Calculated properties

crystal  symmetry  theory  surface energy per unit area [J m⁻²]
NbVCo(001) surface  Amm2  r2SCAN  2.78